DFT results

[r²SCAN+U+rVV10] trigonal MnTi2I6 [P-3m1]: volume per atom = 34.3 A^3/atom
[r²SCAN+U] monoclinic CrTaF7 [C2/c]: ΔEf = -3.22 eV atom⁻¹
[a study of an altermagnet's splitting in HSE06 (with r²SCAN's k-mesh correction)] orthorhombic MgNiPtO4 [Imma] (remark: from a coarse k-mesh): average altermagnetic splitting ⟨ΔE⟩ from HSE06 = 0.062 eV
[HSE06 hybrid DFT] orthorhombic PbCO3 [P212121]: calculated direct band gap = 5.21 eV; vs measured: PbCO3 (Pnma): band gap = 4.4 eV
[r2SCAN meta-GGA] CaMg2Ni7B2 [R-3m]: density ρ = 5.96 g/cm³, signed distance to the hull of all other phases (positive above) = -10 meV per atom, E_coh per atom = 4.52 eV atom⁻¹, N(EF) = 0.40 per eV per atom
[DFT (PBE)] hexagonal Nb3Mo2N6 [P-6m2]: ΔEf = -0.74 eV atom⁻¹
[DFT-LDA] tetragonal CsMnTe2 [I-4m2], compare: mixture: DFT-LDA atomic volume = 33.31 A^3/atom, energy of formation ΔEf (DFT-LDA) = -0.310 eV atom⁻¹, largest atomic magnetic moment in the local density approximation = 3.51 μB
[r²SCAN+rVV10] RbCuSe [Pmma]: first-stage gravimetric selenium release capacity = 11.5 %
[r2SCAN meta-GGA] monoclinic KAlCr2O8 [C2/m]: volume per atom = 14.5 A^3/atom
[HSEsol] rock salt LaP [Fm-3m]: calculated band gap Eg = 0.00 eV
[r2SCAN meta-GGA] orthorhombic KMnH3 [Cmcm]: net magnetization = 0.00 μB/atom
[r²SCAN+rVV10] orthorhombic BaAl2Se4 [Ama2]: density ρ = 4.21 g/cm³, signed distance to the hull of all other phases (positive above) = 18 meV per atom, E_coh per atom = 4.43 eV atom⁻¹; vs measured: BaAl2Se4 (P4/nnc): density = 4.18 g/cm³ (directly measured density)